First-principles data

bismuth aluminum oxide BiAlO3 (Pcca, orthorhombic) / r2SCAN / volume: 13 Å³/atom
perovskite potassium trifluoronickelate / r2SCAN+U / isochoric specific heat at 298 K: 0.711 J/(g K)
platinum disulphide (P63mc, hexagonal), for T = 600 K / r2SCAN+rVV10 / median speed (heat carriers along the best direction): 2.5 km/s / median lifetime (heat carriers along the best direction): 28 ps
BeSiAsP (I212121, orthorhombic) / r2SCAN / rms displacement along one axis at 0 K (Be): 0.066 Å / rms displacement along one axis at 0 K (Si): 0.046 Å / rms displacement along one axis at 0 K (As): 0.038 Å / rms displacement along one axis at 0 K (P): 0.046 Å
barium lanthanum titanium nitride BaLa2TiN4 (Cmcm, orthorhombic) / r2SCAN + SOC (remark: The undoped crystal's own electrons and holes change the coefficient by 10 μV/K or more up to 10¹⁸ per cm³ at 900 K, and the second set's often at heavier doping and lower temperature too. Those values hang on the gap, and on giving electrons and holes the same relaxation time. r2SCAN usually makes a gap too narrow. HSE06 gives these bands a gap of 1.95 eV) / undoped Seebeck coefficient with scattering by density of states (900 K): -743 μV/K
bismuth copper molybdenum oxide BiCuMo2O8 (P1, triclinic) / r2SCAN / electronic permittivity: 7.38 / ionic permittivity: 49.2 / refractive index: 2.72 / birefringence: 0.584 / reflectance below the gap: 0.213 / electronic polarisability: 25.6 Å³ per formula unit
magnesium iron platinum oxide Mg2FePtO6 (R3, rhombohedral), for T = 300 K / r2SCAN+U / lattice thermal conductivity within one 100 nm grain (a): 5.6 W/(m K) / lattice thermal conductivity within one 100 nm grain (b): 5.6 W/(m K) / lattice thermal conductivity within one 100 nm grain (c): 4.8 W/(m K)
ScTiSbO6 (P-31c, trigonal) / r2SCAN / highest phonon frequency: 746 cm-1 / highest longitudinal phonon frequency at gamma: 746 cm-1 / mean phonon frequency: 390 cm-1 / Debye temperature of the mean phonon frequency: 749 K / widest phonon gap: 11 cm-1 / zero point energy: 72.6 meV/atom